DFT results

InGaZnO4 (R3m) doped with zirconium to 7.7×10²⁰ atoms/cm³ (6.25% of the zinc sites), crystal with Ga and Zn in separate layers, periodic array of neutral dopants, at the undoped r2SCAN lattice, site symmetry 3m | r²SCAN (remark: not checked against measurements) | mean nearest-neighbor distance of Zr: 1.990 Å | shortest nearest-neighbor distance of Zr: 1.990 Å | longest nearest-neighbor distance of Zr: 1.991 Å | displacement of Zr from the lattice site: 0.02 Å | mean nearest-neighbor distance of the replaced atom in the undoped host: 1.987 Å
β-Ga2O3 (C2/m) with Zr on 8.33% of the Ga sites (3.2×10²¹ cm⁻³), periodic array of neutral dopants, site beside 6 O, at the undoped r2SCAN lattice, site symmetry m | r²SCAN (remark: not checked against measurements) | mean nearest-neighbor distance of Zr: 2.095 Å | shortest nearest-neighbor distance of Zr: 2.011 Å | longest nearest-neighbor distance of Zr: 2.197 Å | displacement of Zr from the lattice site: 0.19 Å | mean nearest-neighbor distance of the replaced atom in the undoped host: 1.998 Å